Computed values

[r2SCAN+U+rVV10] Bi2FeO5 (space group P1, triclinic): average volume per atom = 13.1 Å³/atom
[r²SCAN] indium manganite (space group P6_3cm, hexagonal): average volume per atom = 11.5 Å³/atom
[r²SCAN] Cs3MgInSn3 (space group P2_1/m, monoclinic): mass density = 4.01 g/cm^3, E_compound − E_competing phases = 37 meV per atom, cohesive energy of the solid = 2.31 eV per atom
[r2SCAN+U] Mg3Fe9O16 (space group P1): mass density = 4.63 g/cm^3, E_compound − E_competing phases = 13 meV per atom
[r²SCAN] Nb4Cr3Cu3 (space group P-3m1, trigonal): highest magnetic moment on any atom = 2.95 μB, magnetization = 0.00 T, spin polarization ratio at the Fermi energy (absolute value) = 0.00 %
[r2SCAN+rVV10] Cs2ErInBr2Cl4 (space group P4/mnc, tetragonal) (remark: 4f levels left out): calculated band gap Eg = 3.61 eV
[r²SCAN] TiIn2Sn (space group P-62m, hexagonal): mass density = 7.30 g/cm^3, E_compound − E_competing phases = 42 meV per atom, cohesive energy of the solid = 3.36 eV per atom, DOS at EF = 0.45 per eV per atom
[r2SCAN+rVV10] AgC2Sb (space group C2/m, monoclinic): mass density = 6.41 g/cm^3, E_compound − E_competing phases = 49 meV per atom, cohesive energy of the solid = 5.30 eV per atom, DOS at EF = 0.17 per eV per atom